According to HSE06 ΔSCF on r2SCAN+rVV10 geometries, a surface Si atom (bonded to H and 2 Si, and to O of the adsorbate; 0.1 Å above the adsorbate-free surface's top heavy atom) beside reacted MoOCl4 (split into Cl4Mo (on H) and O (on Si)) on hydrogen-passivated Si(100)-2×1 surface with a single H on every dimer atom (areal coverage of 0.85 per square nanometer) (remark: its lab check passed, but had no case like this; other products may be lower) has a BE(Si 2p3/2) relative to E_vac of the surface prior to adsorption (single-line experimental calibration) of 105.07 eV and a Si 2p3/2 relative binding energy (substrate line set to zero) of 1.15 eV.
According to r2SCAN ΔSCF on r2SCAN+rVV10 geometries, a surface Si atom (bonded to 3 Ge, and to Zr of the adsorbate; level with the adsorbate-free surface's top heavy atom) beside the adsorbed product of the step Si-H* + ZrCl4 → Si-ZrCl3* + HCl on dimerized (100) surface of Si0.5Ge0.5 with (2×1) periodicity and one hydrogen atom adsorbed on each dimer atom (areal coverage of 0.82 per square nanometer) (remark: its lab check passed, but had no case like this; one random arrangement of the alloy; the product may have lower forms) has a BE(Si 2p3/2) relative to E_vac of the surface prior to adsorption (single-line experimental calibration) of 103.65 eV, a Si 2p3/2 relative binding energy (substrate line set to zero) of -0.30 eV, an initial-state component of the Si 2p3/2 binding energy shift with respect to the substrate line of -0.31 eV and a Si 2p3/2 core-level shift from the substrate line (final-state part only) of 0.01 eV.